{"compound": "SiGe", "space_group": "No. 194", "method": "PBE", "density of electronic states g(E) within roughly 0.2 eV on either side of the Fermi level [states/eV per atom]": 0.371, "Fermi velocity averaged over the Fermi surface [10⁵ m/s]": 11.14, "G_VRH [GPa]": 26.68, "polycrystalline Young's modulus (Hill) [GPa]": 71.21, "ΔE relative to P-6m2 [meV per atom]": 314.3, "VRH Poisson's ratio": 0.334}
{"compound": "SrC2N2Se2", "space_group": "No. 15", "system": "uniaxial [001] strain of -3.6%, laterally clamped", "method": "PBE+D3(BJ)", "computed band-gap energy [eV]": 3.24}
{"compound": "ScYO3", "space_group": "No. 161", "system": "uniaxial [0001] strain of -2.25%, laterally clamped", "method": "r2SCAN", "avg. NN distance r_NN [Å]": 2.095, "shortest center-to-vertex distance in the O coordination polyhedron [Å]": 2.062, "longest O–neighbour distance in the first coordination sphere [Å]": 2.358}
{"compound": "TiC3O8", "space_group": "No. 12", "method": "PBE", "remark": "doubtful", "V/N [A^3/atom]": 9.8}
{"compound": "YMn3Ta3Ge6", "space_group": "P6mm", "method": "PET-OMat-S (machine-learned potential)", "incompressibility [GPa]": 125}
{"compound": "MgZn3O4", "space_group": "Amm2", "system": "-1.6% uniaxial strain along [010]", "method": "r2SCAN", "V/N [A^3/atom]": 11.8}
{"compound": "wurtzite zinc selenide", "space_group": "No. 186", "method": "GW (G0W0@PBE)", "computed band-gap energy [eV]": 2.38, "observed": "band gap = 2.8 eV (wurtzite, 0 K, direct)"}
{"compound": "L10 NiCu", "system": "biaxial ε_∥ = -1.6%, (001) plane", "method": "LDA", "lowest ω_opt(Γ) (< 0 if imaginary) [cm-1]": 192.4}
{"compound": "Na2Ga", "space_group": "No. 140", "method": "r2SCAN", "computed band-gap energy [eV]": 0.00}
{"compound": "MgZn", "space_group": "No. 51", "method": "BLYP", "remark": "without LO-TO splitting", "top zone-centre optical mode [cm-1]": 252}
{"compound": "SrCaRu2O6", "space_group": "No. 38", "system": "uniaxial [010] strain of -3%, laterally clamped", "method": "PBE", "density of electronic states g(E) within roughly 0.2 eV on either side of the Fermi level [states/eV per atom]": 0.704}
{"compound": "HfTaNbC3", "space_group": "P3m1", "system": "-3% uniaxial strain along [0001]", "method": "PBEsol", "density of electronic states g(E) within roughly 0.2 eV on either side of the Fermi level [states/eV per atom]": 0.264}